Calculated properties

formula & symmetry & system & method & remark & result \\
\hline
InAlP₂ (P-4m2) with 3.12% of the P sites occupied by S (6.8×10²⁰ cm⁻³) & - & ordered alloy, neutral dopants in a periodic supercell, undoped r2SCAN lattice parameters, without SOC & HSE06 on r2SCAN geometries & not checked against measurements & energy of the conduction valley at 0.21 of the way from Γ to Z relative to the band edge (undoped host) 0.135 eV; change on doping in the energy of the conduction valley at 0.21 of the way from Γ to Z relative to the band edge -0.012 eV; energy of the conduction valley at R relative to the band edge (undoped host) 0.323 eV; change on doping in the energy of the conduction valley at R relative to the band edge -0.031 eV \\
hydroxylated α-Al₂O₃(11̄02) (4.1 terminal OH/nm², 4.1 bridging OH/nm²) & - & band of the O-H stretch of hydrogen-bonded OH bonded to three Al (4 modes per cell) at the reacting site before the step O-H* + HfCl4 → O-HfCl3* + HCl, cell area 1.2 nm² & DFT (PBEsol) & not checked against measurements; rough, from few k-points & infrared intensity (per cell, summed over both in-plane directions) 7800 km/mol \\
Te-doped AlP (F-43m, 3.8×10²⁰ cm⁻³, 1.56% of P sites substituted) & - & periodically doped with neutral impurities, r2SCAN cell parameters from before doping, excluding SOC & HSE06 on r2SCAN geometries & not checked against measurements & band velocity relative to the undoped band's (corrected for the array's band folding, at the Fermi surface) 1.02; spectral weight kept by the unfolded band (at the Fermi surface) 93 %; share of the band on Te (at the Fermi surface) 1.8 %; share of the band on the replaced atom before doping (at the Fermi surface) 0.7 % \\
decomposition of Ni(PF₃)₄* to Ni(PF₃)₃* + PF₃* on PF₃-covered Al/Ni-terminated NiAl(110) at 1.8 PF₃/nm² & - & surface cell area 1.64 nm² & rev-vdW-DF2 & - & Ni-P distance in the transition state (breaking bond) 3.54 Å; magnitude of the transition state's imaginary frequency (rigid slab) 38 cm-1; net Bader charge on the adsorbate in the transition state -0.14 e; zero-point correction to the forward barrier -0.06 eV \\
InP & F-43m & interstitial H at the In core of the perfect 60° dislocation, Burgers vector 1/2⟨110⟩, line along ⟨110⟩, glide plane (111), core structure: glide set, with a 5/7 ring and a single period, one defect per 16.7 Å of line & HSE06 on r2SCAN geometries & not checked against measurements & most stable charge state (at the core, Fermi level at mid-gap) 1 e; most stable charge state (in the bulk, Fermi level at mid-gap) 1 e; transition level above the bulk valence band (+1/-1, in the bulk) 1.33 eV \\
otherwise H-terminated Si(110) & - & band of the symmetric C-H stretch of CH3 bonded to Si (one mode per cell) at the reacting site after the step SiH3CH3(g) → SiH3* + CH3* (at two bonded surface atoms (bare Si and bare Si)), cell area 1.3 nm² & rev-vdW-DF2 & the product may have lower forms & mean length of the stretching bonds 1.102 Å \\
ZnGaInO₄ & No. 10 & W(In)-Oᵢ complex, cations ordered, In site, first shell of 6 O with mean distance 2.19 Å, m_tot = 0 μB at q = +3 and 1 μB at q = +2, metastable (not lowest-energy) state at q = +2 & HISS & one charge is never the lowest (negative U); this method missed its lab check & transition level above valence band (+3/+2) 2.52 eV; transition level below conduction band (+3/+2) 1.52 eV \\
amorphous indium-zinc oxide (1:5 In:Zn) & - & O atom (bonded to 1 In and 3 Zn; 3.87 Å from the defect) at interstitial H (charge +1; as a hydroxyl; nearest metals In at 2.5 Å, Zn at 2.5 Å, Zn at 2.6 Å, Zn at 2.8 Å and Zn at 2.8 Å) & LAK on r2SCAN geometries & such values missed their lab check; a learned potential made the glass; includes a lasting rearrangement of the glass & quadrupole coupling C_Q of ¹⁷O 3.15 MHz \\
bixbyite In₂O₃ & No. 206 & point defect Tc(In), charge +3, spin 1/2, on the In site with 6 O at a mean 2.19 Å, about C2 symmetry, nucleus: O with 1 Tc at 1.78 Å and 1 In at 2.40 Å, 1.78 Å from the atom with the most spin, mean of 2 alike & DD-PBE0 on HSE06 geometries & - & isotropic ¹⁷O hyperfine coupling a 0.82 MHz; axial ¹⁷O hyperfine coupling b (A∥ = a + 2b) -5.38 MHz; net spin on the atom (in its Voronoi cell) -0.008 electrons \\
third transition state in the aqueous cleavage of the Si-O bond of Si-OH at a bridgehead of the cage Si(OSiH2O)3SiH (a cluster model of SiO2) by H3PO4 & - & 3 further explicit waters, etchant at 1 mol/L, associative path; at this point: Si-O breaks & ωB97M-V/SMD//B3LYP-D4 & - & Si-O Wiberg bond order (bond to the leaving group) 0.22; intrinsic atomic orbital charge on the central Si 1.89 e; intrinsic atomic orbital charge on the leaving O -0.73 e \\
4H-SiC & - & defect pair of vanadium replacing silicon and an interstitial hydrogen atom, 4H polytype, charge -2, spin 1, on the quasi-cubic site of Si, about Cs symmetry, nucleus: Si with 4 C at 1.82 to 1.90 Å, 3.11 Å from the atom with the most spin, mean of 2 alike & DD-PBE0 on HSE06 geometries & the isotropic part lacks core polarization & isotropic ²⁹Si hyperfine coupling a -17.9 MHz; axial ²⁹Si hyperfine coupling b (A∥ = a + 2b) -0.95 MHz \\
wurtzite AlN & P63mc & Zr on Al's site next to interstitial N, charge -1, spin 1/2, about C1 symmetry, nucleus: N with 2 Al at 1.78 to 1.89 Å and 1 Zr at 2.04 Å, part of the defect and with the most spin & HSE06 hybrid DFT & this charge is never the stable one & net p spin on the atom (in its PAW sphere) 0.284 electrons \\
Ir(acac)3 adsorbed on Ir(111) precovered with 3.7 CO per nm² & - & 1.61 nm² cell, acac: acetylacetonate & rev-vdW-DF2 & - & shortest bond from adsorbate C to surface Ir 2.15 Å; shortest bond from adsorbate O to surface Ir 2.11 Å; longest C-C bond length within the adsorbate 1.52 Å; longest Ir-O bond length within the adsorbate 2.08 Å; longest C-O bond length within the adsorbate 1.44 Å \\
H_i in a supercell of m-HfO₂(001) between TiN(111) electrode slabs & - & in the electrode, 2.8 Å from interface 1, 6.3×10¹³ cm⁻² & DFT (PBEsol) & one site in one model; the oxide holds a little charge at the Fermi level; only its sign was checked against measurements & shift of the electron barrier (positive if the effective work function rises) 0.02 eV \\
bare GeO₂(110) in the rutile structure & - & ordered monolayer of the sulfonic acid C18H38O3S (R-SO3H → RSO3* + H*, R = octadecyl, H* on a surface anion) & rev-vdW-DF2 & not checked against measurements; sensitive to the slab's thickness; a small difference, which magnifies errors; at one density or more, not every molecule is bonded to the surface; at one density or more, protons moved, so the layer isn't quite the equation's product & reaction energy per added molecule (on going from 3.74 to 4.20 per nm², negative if favourable) -2.5 eV \\
reaction SiH2I2* → SiH2I* + I* on Si-terminated IrSi(011) (axes b < a < c) precovered with 2.5 CH2CHCH2 per nm² & - & surface cell area 1.57 nm² & harmonic transition-state theory on optB88-vdW//rev-vdW-DF2 & the same calculation in rev-vdW-DF2 missed its lab check on clean surfaces' barriers; it may split as it lands; the saddle is mainly another motion than the bond's breaking & log10 of the forward rate constant in s⁻¹ (200 °C) 4.6; log10 of the forward rate constant in s⁻¹ (300 °C) 6.0; log10 of the forward rate constant in s⁻¹ (400 °C) 6.9 \\
Mg_2 on Ru(0001) with 1 ML of H in fcc hollows & - & lowest-energy geometry found, no chemical reaction with the support & RPBE & the same calculation in r2SCAN+rVV10 missed its lab check & binding energy per atom against isolated adatoms (positive if bound) 0.16 eV; energy to detach one atom as an isolated adatom 0.32 eV; energy per atom relative to the bulk metal 0.28 eV; binding energy per atom against free atoms (positive if bound) 1.05 eV \\
amorphous SiO2 with 2.1 OSiMe3 and 2.1 OH per nm² & - & Hf atom (bonded to 4 F, and to 2 O of the surface) of intact adsorbed HfF4, coverage 0.69 per nm² & HSE06 ΔSCF on r2SCAN+rVV10 geometries & not checked against measurements; one small patch, and a learned potential made the glass; the surface is metastable, as it has a lower form; less sure for a transition metal in a compound & core-level Hf 4f7/2 binding-energy shift (relative to Hf bonded to 4 F in gaseous HfF4) -2.70 eV \\
amorphous indium-gallium oxide (1:2 In:Ga) & - & O atom (bonded to 4 Ga; 3.60 Å from the defect) at interstitial H (charge +1; as a hydroxyl; nearest metals Ga at 2.3 Å, Ga at 2.7 Å, In at 2.7 Å, Ga at 2.8 Å and Ga at 2.9 Å) & HSE06 on r2SCAN geometries & such values missed their lab check; a learned potential made the glass; includes a lasting rearrangement of the glass & quadrupole coupling C_Q of ¹⁷O -3.59 MHz \\
fluorinated monoclinic HfO₂(001) with 7.6 × 10¹⁴ bridging F atoms/cm² & - & C atom (in C5HF6O2; bonded to 3 F and C; C-F 1.33 to 1.34 Å, C-C 1.54 Å) of reacted hexafluoroacetylacetone (enol) (split into C5HF6O2 (on Hf) and H (on O)), θ = 0.95 nm⁻² & HSE06 ΔSCF on r2SCAN+rVV10 geometries & its lab check passed, but had no case like this; one of several forms of this termination; the surface is metastable, as it has a lower form; other products may be lower & core-level C 1s binding energy (from the vacuum level of the adsorbate-free surface, calibrated to one measured line) 298.32 eV \\
rutile SnO₂ & - & point defect Hg(Sn), total spin moment of 1 μB in the -1 charge state and 0 μB in the -2 charge state & HISS & such values missed their lab check & relaxation energy (charge -1, from the geometry of charge -2) 0.87 eV; Huang Rhys factor (charge -1, from the geometry of charge -2) 17; effective phonon energy (charge -1, along the -1/-2 configuration coordinate) 43 meV; relaxation energy (charge -2, from the geometry of charge -1) 1.00 eV; Huang Rhys factor (charge -2, from the geometry of charge -1) 20; effective phonon energy (charge -2, along the -1/-2 configuration coordinate) 43 meV \\
fluorine at the Σ13 (431) symmetric tilt boundary about the [1̄11] axis in fcc copper & - & occupying Cu lattice sites, 3.07 solutes per nm² & r2SCAN + Landauer transport & this method missed its lab check on pure metals' clean boundaries; may not be converged & specific resistance added to the clean boundary's 0.319 fΩ m²; specific resistance 0.461 fΩ m²; mean electron reflection probability 34.8 %; Landauer conductance per area 0.7543 ×10¹⁵ S/m² \\
C on O's site with added H near the interface of amorphous SiO2 on β-Ga2O3(-201) & - & depth 3.2 Å in β-Ga₂O₃ (from interface 1) & r2SCAN meta-GGA & one site in one model; not checked against measurements & binding energy (positive if bound) relative to a free H atom (charge +1 before and after) 3.58 eV; binding energy (positive if bound) relative to a free H atom (charge 0 before and after) 3.53 eV \\
Si-N cleavage reaction in silicon nitride wet etching by aqueous OH⁻ (model cluster Si(NH₂)₃-NH₂) & - & etchant 1 mol dm⁻³, 1 additional explicit solvent water, associative mechanism & DLPNO-CCSD(T)/CBS//B3LYP-D4 plus ωB97M-V/SMD solvation & this method missed its lab check; the change with temperature is unreliable; with so few waters the barrier may be far off; ωB97M-V's Si-N barriers are far below those from measured etch rates & log10 of the Eyring rate per bond in s⁻¹ (80 °C, 1 mol/L of etchant) 2.3 \\